Simulation summary

| Crystal | Symmetry | Case | Method | Remark | Average DOS within approximately ±0.4 eV of the Fermi level [states/eV per atom] |
|---|---|---|---|---|---|
| tetragonal Ca$_{2}$TiRh$_{4}$As$_{3}$ | P$\bar{4}$m2 | - | OFR2 | - | 0.604 |
| cubic ScRhNiZn | F$\bar{4}$3m | iron substitutional on nickel (Fe$_\text{Ni}$), sublattice concentration 1/8 | optPBE-vdW | - | 0.476 |
| rhombohedral Mg$_{5}$Zn | R32 | - | r2SCAN+D3(BJ) | doubtful | 0.296 |
| Zr8Zn7Cu | Fd-3m | far pair | r²SCAN | - | 0.631 |